First-principles data

When Co in Fm-3m is calculated with r²SCAN, the mass density is 9.03 g/cm^3, the formation energy with respect to competing phases is 6 meV per atom, the atomization energy per atom is 4.73 eV atom⁻¹ and the density of states at the Fermi level is 0.62 per eV per atom. Experiment gives it a density of 8.8 g/cm³ (fcc, 298 K) and a cohesive energy of 440 kJ/mol, or 4.56 eV per atom (fcc, heat of atomization at 298 K).
We ran r2SCAN+D4 on Mo3S7Br4 in C2/m and found that its mass density is 3.53 g/cm^3.
We ran r²SCAN on ZrTaSi2AsSe in P4/nmm and found that its mass density is 7.50 g/cm^3, its formation energy with respect to competing phases is 11 meV per atom, its atomization energy per atom is 5.59 eV atom⁻¹ and its density of states at the Fermi level is 0.24 per eV per atom.
When rhombohedral GeTe is calculated with r2SCAN+D4, the mass density is 5.94 g/cm^3. Experiment gives it a density of 6.2 g/cm³.
We ran r²SCAN on PaPt2Ga in Pnma (no spin) and found that its mass density is 15.42 g/cm^3, its atomization energy per atom is 6.09 eV atom⁻¹ and its density of states at the Fermi level is 0.635 per eV per atom.
When Ni5Al4Sb2 in P-3m1 is calculated with r²SCAN, the mass density is 6.24 g/cm^3, the formation energy with respect to competing phases is 41 meV per atom, the atomization energy per atom is 4.38 eV atom⁻¹ and the density of states at the Fermi level is 0.45 per eV per atom.
When CdI2-type IrTe2 is calculated with r2SCAN+D4, the mass density is 10.14 g/cm^3, the formation energy with respect to competing phases is 38 meV per atom and the density of states at the Fermi level is 0.57 per eV per atom. As measured, IrTe2 (P-3m1) has a density of 10.3 g/cm³ (X-ray density).
When Ti4N5 in Fmmm is calculated with r²SCAN, the mass density is 4.63 g/cm^3, the formation energy with respect to competing phases is 45 meV per atom, the atomization energy per atom is 6.47 eV atom⁻¹ and the density of states at the Fermi level is 0.24 per eV per atom.
When CrB-type ZrSi is calculated with r²SCAN, the mass density is 5.62 g/cm^3, the formation energy with respect to competing phases is -103 meV per atom, the atomization energy per atom is 6.16 eV atom⁻¹ and the density of states at the Fermi level is 0.24 per eV per atom. As measured, ZrSi (FeB type, Pnma) has a density of 5.65 g/cm³ (x-ray).
We ran r2SCAN+rVV10 on Ba2CuSi3 in P6/mmm and found that its mass density is 4.70 g/cm^3, its formation energy with respect to competing phases is -61 meV per atom, its atomization energy per atom is 4.35 eV atom⁻¹ and its density of states at the Fermi level is 0.26 per eV per atom.
We ran r²SCAN on Ba6ZrO8 in Fm-3m and found that its mass density is 5.54 g/cm^3, its formation energy with respect to competing phases is 57 meV per atom and its atomization energy per atom is 5.70 eV atom⁻¹.
When CaY2ThC5 in P2/m is calculated with r²SCAN, the mass density is 5.60 g/cm^3, the formation energy with respect to competing phases is 61 meV per atom, the atomization energy per atom is 6.38 eV atom⁻¹ and the density of states at the Fermi level is 0.44 per eV per atom.